Computed values

1. diamond cubic Si (Fd3̄m), Ti interstitial defect (Tiᵢ), in its lowest form at each charge: HSE change in formation energy at a hydrostatic volume change of -1.5% (charge +2, Fermi level at the valence band top) 102 meV, change in formation energy at a hydrostatic volume change of +1.5% (charge +2, Fermi level at the valence band top) -98 meV, change in formation energy at -2% biaxial strain in the (001) plane in the most favourable orientation (charge +2, Fermi level at the valence band top) 359 meV, change in formation energy at -1% strain under uniaxial stress along [110] in the most favourable orientation (charge +2, Fermi level at the valence band top) 185 meV, change in formation energy at +1% strain under uniaxial stress along [110] in the most favourable orientation (charge +2, Fermi level at the valence band top) 37 meV
2. 4H-SiC (P63mc), B on C's site next to a vacancy of C, 4H polytype, charge 0, spin 1/2, on the quasi-cubic site of C and the quasi-cubic site of C, about C1 symmetry, nucleus: Si with 3 C at 1.87 to 1.92 Å, 3.21 Å from the atom with the most spin: r2SCAN on HSE06 geometries net spin on the atom (in its Voronoi cell) 0.175 electrons
3. aqueous Si–N bond cleavage in Si(NH₂)₂F-NHSiH₃ (Si3N4 cluster model) by H2O with the assistance of H₂SO₄, 3 further explicit waters, etchant at 1 mol/L, its parts already together, associative path: ωB97M-V/SMD//B3LYP-D4 (remark: this method missed its lab check) electronic energy of the reactant complex relative to the separated reactants -64.1 kJ/mol, electronic energy of the first transition state relative to the separated reactants (Si-O forms) -60.1 kJ/mol, electronic energy of the first intermediate relative to the separated reactants (adduct) -111.3 kJ/mol, electronic energy of the second transition state relative to the separated reactants (2 H transfers) -90.9 kJ/mol, electronic energy of the second intermediate relative to the separated reactants (adduct) -134.9 kJ/mol, electronic energy of the third transition state relative to the separated reactants (Si-O forms) -123.0 kJ/mol
4. bare W(110) following oxygen adsorption, 21.2 × 10¹⁴ cm⁻² O added, removal of one surface atom as WO2(g), 0.85 nm² cell: rev-vdW-DF2//r2SCAN+rVV10 (remark: not checked against measurements; a rebuilt layer, which a real surface needn't reach; an upper bound; this coverage is unstable against its neighbours, or a lower structure was missed) removal energy (at the easiest site found, with any ligands taken from the surface) 5.48 eV
5. the gas-phase dissociative electron attachment e⁻ + GeH2I → GeHI⁻ + H: r2SCAN-D4//ωB97X-D3(BJ) (remark: not checked against measurements) thermochemical threshold energy at 0 K 0.40 eV
6. 3R-MoS₂ (R3m), Al at the Mo position (Al_Mo): DD-RSH-CAM (remark: the carriers may be the host's own; this method missed its lab check on levels) zero phonon line (electron capture at charge 0) 1.11 eV, relaxation energy (electron capture at charge 0) 0.07 eV, emission peak if radiative (electron capture at charge 0) 1.04 eV, emission width at 300 K (electron capture at charge 0) 0.14 eV
7. zincblende BP, Zn interstitial defect (Znᵢ): r2SCAN with HSE06 band edges (remark: a lower state may be missing) transition level above valence band (+2/+1) 1.56 eV, transition level below conduction band (+2/+1) 0.40 eV
8. orthorhombic PtSi (Pnma), platinum atoms randomly occupying silicon lattice sites, 6.0 per 100 lattice sites, or 12% of the Si sites: GGA-PBEsol (remark: the perfect host distorts too; part may come from the host's own distortion; a cell changed shape, which a film might not allow) root-mean-square displacement of the atoms from their lattice sites 0.22 Å, largest principal strain against the perfect crystal at equal volume (in any cell, uncertain by up to 2 points) 4.9 %
9. interstitial O at the Σ7 (321)[-111] symmetric tilt grain boundary in CsCl-type RuAl, one solute atom per 1.00 nm²: RPBE (remark: not checked against measurements) Rice-Wang change in the work of separation per solute atom (negative if embrittling) (solute at its most stable site on either fracture surface) -1.50 eV
10. low quartz (O₂Si), Sb at the Si position (Sb_Si), charge 0, spin 1/2, about C1 symmetry, nucleus: O with 1 Si at 1.63 Å and 1 Sb at 1.99 Å, 1.99 Å from the atom with the most spin: HSE (remark: the sign means little, as η is near 1) quadrupole coupling eQVzz/h of ¹⁷O 4.83 MHz, field-gradient asymmetry η 0.99
11. reaction MoO2Cl2(g) + 3/8 (CH3)2NNH2(g) → Mo(s) + 3/4 CO2(g) + 3/8 N2(g) + 2 HCl(g) + 1/2 H2O(g): ωB97M(2) with measured sublimation enthalpies (remark: the same calculation in ωB97M-V missed its lab check) reaction enthalpy at 298 K 0.21 eV
12. Zn-O bond cleavage in Zn(OH)(H₂O)₂-OSn(OH)₃ (a cluster model for In, Ga, Zn or Sn oxides such as IGZO or ITO) by aqueous HCl, 3 further explicit waters, etchant at 1 mol/L, its parts already together, a path on which the metal first binds the new group: LC-ωPBE-D3(BJ)/SMD//B3LYP-D4 (remark: this method missed its lab check; the change with temperature is unreliable; the metal has fewer neighbors than in many solids, so may react far more easily than its film; the metal may hold too few waters; ωB97M-V's barriers on metals are below measured ones; forms with a further bridge, which can be much lower, were left out) log10 of the Eyring rate per bond in s⁻¹ (80 °C, 1 mol/L of preassociated etchant) 9.1